Calculated properties

2H-tungsten diselenide, barium on the tungsten site; r2SCAN+rVV10 (remark: this charge state isn't settled); distance from the Ba atom to its nearest neighbour, Se (charge 0): 2.82 Å; displacement of the Ba atom from the lattice site (charge 0): 0.36 Å